First-principles data

Within PET-MAD (a learned potential), O on Tc(0001) under +9% strain is found to have a O adsorption energy at 1/4 ML of -4.86 eV, a O adsorption energy from 1/4 to 1/2 ML of -4.53 eV, a O adsorption energy from 1/2 to 1 ML of -4.05 eV and a upright O vibration at 1/4 ML of 449 cm⁻¹.
Ge diffusion via the Si²⁺-O-Si⁴⁺ pathway (across 26, ∠Si-O-Si = 159°) at the rough SiO2/Si(001) interface was studied in PET-MAD (a learned potential), where its energy change in the hop equals 0.417 eV and its migration barrier equals 0.772 eV.
Within LDA (CP2K, on a learned potential's structure), a Σ13(510) grain boundary in W with B in hole 1 and Si for its roomy atom is found to have a specific resistance of 1.191 fΩ m².
a-Ti0.50Si0.50/Si interface model 17 with As_Si in plane 2 (site 1, 4 Si in the first shell) was studied in a tunnelling model on r2SCAN (VASP, relaxed), where its log10 of the contact resistivity in Ω cm² equals -9.30.
Within BEEF-vdW (VASP, free layers: 2, k points: 12, layers: 4), O on Ru(0001) under +2% strain is found to have a O adsorption energy at 1/4 ML of -2.82 eV, a O adsorption energy from 1/4 to 1/2 ML of -2.18 eV, a change in work function at 1/4 ML of 0.29 eV and a upright O vibration at 1/4 ML of 444 cm⁻¹.
Within PET-MAD (a learned potential), a Σ3(112) twin boundary in molybdenum with oxygen occupying interstitial position 1 and sulfur replacing the host atoms at the large-volume site and the small-volume site in a 6-fold supercell is found to have a segregation energy per defect of -1.03 eV, a boundary energy of -0.0874 J/m² and an excess volume of 0.550 Å.
B for Ge in the film (site 4, with 4 Ti and 3 Si as neighbours) at a contact of amorphous Ti0.33(Si,Ge)0.67 on Si0.5Ge0.5, sample 2 was studied in r²SCAN, where its volume added by the dopant equals -6.39 Å³, its energy left once the dopant is taken out equals -8e-05 eV and its volume change left once the dopant is taken out, in size equals 0.061 Å³.
Within the mean of r2SCAN and BEEF-vdW, O on Ac(111) under -4.8% strain (remark: the structure didn't stay intact) is found to have a O adsorption energy at 1/4 ML of -5.27 eV, a O adsorption energy from 1/4 to 1/2 ML of -5.33 eV, a change in work function at 1/4 ML of 0.16 eV, a upright O vibration at 1/4 ML of 291 cm⁻¹ and an energy of swapping the top two layers under oxygen of 0.00 eV/atom.
Within CCSD(T) at the basis limit, the insertion of SiHCl into H3Ge-OH is found to have a binding energy of the complex of 77.27 kJ/mol, an insertion barrier of -46.21 kJ/mol and a reaction energy of -282.41 kJ/mol.
Within a tunnelling model on r2SCAN (VASP, relaxed), substitutional Sb on Si site 4 (3 Ti and 3 Si neighbors) in layer 2 of the a-Ti0.50Si0.50/Si interface (sample 16) is found to have a log10 of the contact resistivity in Ω cm² of -9.25.
Ga for Ge in plane 5 (site 5, with 3 Ge and 1 Si as neighbours) at a contact of amorphous Ti0.50(Si,Ge)0.50 on Si0.5Ge0.5, wide sample 3 was studied in a tunnelling model on r2SCAN (VASP, relaxed, k points: 3), where its log10 of the contact resistivity in Ω cm² equals -9.27.
Within PET-MAD (a learned potential), Si hopping along Si³⁺-C(for Si³⁺)-O at a Si(001)/SiO2 interface, model B (entry 1: Si-Si 2.26 Å, Si-O-Si 123°) at -3.0% strain is found to have a formation energy relative to the atom in crystalline Si of 4.53 eV and an energy change in the hop of -2.67 eV.
Within the mean of r2SCAN and BEEF-vdW, oxygen on Ir(111) at -3% strain is found to have a O adsorption energy at 1/4 ML of -1.42 eV, a O adsorption energy from 1/4 to 1/2 ML of -1.10 eV, a O adsorption energy from 1/2 to 1 ML of 0.198 eV, a change in work function at 1/4 ML of 0.33 eV, a upright O vibration at 1/4 ML of 523 cm⁻¹ and an energy of swapping the top two layers under oxygen of 0.00 eV/atom.
Within a tunnelling model on HSE06 + spin-orbit coupling (our DFT code), a-Ti0.33Si0.67/Si interface model 3 with B_Si in plane 3 (site 2, 4 Si in the first shell) is found to have a log10 of the contact resistivity in Ω cm² of -9.38.
the In-for-Si substitution in layer 3 of wide a-Ti0.50(Si,Ge)0.50/Si0.5Ge0.5 interface sample 1 (site 1, NN: 2 Ge + 2 Si) was studied in r2SCAN (VASP, relaxed, k points: 4), where its segregation energy from the bulk equals -0.183 eV, its shift of the electron barrier equals 0.207 eV and its volume added by the dopant equals 7.06 Å³.
Within PET-MAD (a learned potential), a Σ17(410) grain boundary in Cu with C in hole 1 and C in hole 2 and C for its roomy atom is found to have a segregation energy per defect of -1.10 eV, a boundary energy of -1.05 J/m² and an excess volume of 1.16 Å.
Within r2SCAN (VASP, four layers), O on Hf(0001) under -2% strain is found to have a O adsorption energy at 1/4 ML of -6.45 eV, a change in work function at 1/4 ML of -0.32 eV and a upright O vibration at 1/4 ML of 445 cm⁻¹.
As hopping along Si⁰-C(for Si²⁺)-O at a Si(001)/SiO2 interface, model A (entry 32: Si-Si 2.36 Å, Si-O-Si 142°) was studied in PET-MAD (a learned potential), where its formation energy relative to the atom in crystalline Si equals 2.71 eV and its energy change in the hop equals -1.63 eV.
Si hopping along O-Si⁴⁺-O in amorphous SiO2, model E (around 37: Si-O-Si 121° and 139°) with charge -1 was studied in PET-MAD (a learned potential), where its formation energy relative to the atom in crystalline Si and a host with the same charge equals 3.99 eV and its energy change in the hop equals -0.382 eV.
Within PET-MAD (a learned potential), Sb hopping along Si²⁺-Si²⁺-O at a Si(110)/SiO2 interface, model A (entry 42: Si-Si 2.34 Å, Si-O-Si 145°) at +6.0% strain is found to have an energy change in the hop of -1.06 eV and a migration barrier of 0.139 eV.
Within MP2 (PySCF), the insertion of SiHCl into H3SiH2Si-OH is found to have a binding energy of the complex of 65.12 kJ/mol, an insertion barrier of -35.03 kJ/mol and a reaction energy of -222.42 kJ/mol.
Within PET-MAD (a learned potential), B hopping along Si⁰-Si²⁺-O at a Si(001)/SiO2 interface, model A (entry 56: Si-Si 2.35 Å, Si-O-Si 148°) is found to have a formation energy relative to the atom in crystalline Si of 2.72 eV and an energy change in the hop of -0.643 eV.
substitutional Sb on Si site 1 (2 Ge and 2 Si neighbors) in layer 5 of the a-Ti0.50(Si,Ge)0.50/Si0.5Ge0.5 interface (sample 2) was studied in a tunnelling model on r2SCAN (our DFT code, unrelaxed, spin orbit: False), where its log10 of the contact resistivity in Ω cm² equals -9.55.
the -2%-strained Re/Pt/Pd(111) surface (one Re layer) with adsorbed oxygen was studied in the mean of r2SCAN and BEEF-vdW, where its O adsorption energy at 1/4 ML equals -3.33 eV, its O adsorption energy from 1/4 to 1/2 ML equals -3.21 eV, its O adsorption energy from 1/2 to 1 ML equals -2.91 eV, its change in work function at 1/4 ML equals -0.13 eV, its upright O vibration at 1/4 ML equals 523 cm⁻¹ and its energy of swapping the top two layers under oxygen equals 0.80 eV/atom.